DFT results

TaN (space group P-6m2), WC-type structure, in shear on (10-10) along [0001], other stresses relaxed
functional: RPBE
true stress in shear at 1.4% strain: 3.12 GPa
true stress in shear at 3.5% strain: 7.72 GPa
true stress in shear at 7% strain: 14.9 GPa
true stress in shear at 10.5% strain: 20.6 GPa
true stress in shear at 12.2% strain: 22.5 GPa
true stress in shear at 14% strain: 23.4 GPa

Ni (space group Fm-3m), in shear on (110) along [1-10], other stresses relaxed
functional: RPBE
true stress in shear at 1.4% strain: 0.80 GPa
true stress in shear at 3.5% strain: 1.97 GPa
true stress in shear at 7% strain: 3.71 GPa
true stress in shear at 10.5% strain: 5.10 GPa
true stress in shear at 14% strain: 6.01 GPa
true stress in shear at 17.5% strain: 6.29 GPa

Si (space group Fd-3m), ordered alloy with C on 1 of 16 Si sites, neutral Si15C cell of symmetry F-43m, in shear on (111) along [11-2], other stresses relaxed
functional: RPBE
true stress in shear at 1.4% strain: 0.78 GPa
true stress in shear at 3.5% strain: 1.88 GPa
true stress in shear at 7% strain: 3.54 GPa
true stress in shear at 10.5% strain: 4.92 GPa
true stress in shear at 14% strain: 5.85 GPa
true stress in shear at 17.5% strain: 6.58 GPa

Ir (space group Fm-3m), under a constant hydrostatic pressure of 4 GPa, in shear on (111) along [11-2], other stresses relaxed, stress and strain counted from the hydrostatic state
functional: DFT-PBEsol
remark: past the first instability in r2SCAN
true stress in shear at 12.2% strain: 20.4 GPa
true stress in shear at 14% strain: 21.3 GPa
true stress in shear at 15.4% strain: 21.4 GPa
true stress in shear at 17.5% strain: 21.0 GPa
true stress in shear at 21% strain: 16.9 GPa